Simulation summary

[DFT (PBE)] SnPb [R-3m], -3% biaxial strain in the (10-10) plane: near-Fermi-level density of states (DOS, window half-width ≈ 0.2 eV) = 0.533 states/eV per atom, ⟨v_F⟩ = 12.97 10⁵ m/s, mean in-plane stress σ_∥ (positive = tensile) = -0.832 GPa
[DFT (LDA)] ScGaO3 [P63/mmc]: electron effective mass = 0.39 m_e
[DFT (r2SCAN)] ZrMo3Se3Te5 [Pm], +2.25% biaxial strain in the (001) plane: computed electronic band gap = 0.00 eV
[PET-OMat-S (machine-learned potential)] Nb6MoN7 [R-3m]: formation energy = -0.79 eV atom⁻¹
[DFT (r2SCAN)] InCu [Imma]: cell volume per atom = 17.7 Å^3/atom
[PBE+D3(BJ)] GaInS2 [P63mc]: lowest q = 0 optical phonon frequency ν_opt (minus sign if imaginary) = 21.36 cm-1
[DFT (PBEsol)] ZnMgO2 [Pmc21], +0.8% uniaxial strain along [100]: electron effective mass = 0.27 m_e
[MACE-MPA-0 (machine-learned potential)] MoTaC2 [P4/mmm]: bulk modulus B = 383 GPa
[PBE+D3(BJ)] Al2AsSbO8 [P222]: electron effective mass = 0.50 m_e
[DFT (PBEsol)] Al2HgBa2O6 [R-3m]: formation energy = -2.17 eV atom⁻¹
[MACE-MPA-0 (machine-learned potential)] AlSb, -1% uniaxial strain along [111]: E_strain = 0.763 meV/atom, σ (uniaxial, tension positive) = -0.818 GPa
[DFT (PBE)] AuTlNAs [R3m], at 3 GPa: electronic DOS g(E_F) = 0.511 states/eV per atom, ⟨v_F⟩ = 6.407 10⁵ m/s
[DFT (PBEsol)] MgInAlO4 [Imma], -1.5% biaxial strain in the (001) plane: electron effective mass = 0.30 m_e
[r2SCAN+rVV10] Pt2HfSe6 [P-3m1]: near-Fermi-level density of states (DOS, window half-width ≈ 0.2 eV) = 0.089 states/eV per atom
[SevenNet-l3i5+D3(BJ) (machine-learned potential)] TiHfY2O7 [Cm]: cell volume per atom = 15.6 Å^3/atom
[DFT (PBEsol)] MoTeO4 [Cmmm]: cell volume per atom = 12.7 Å^3/atom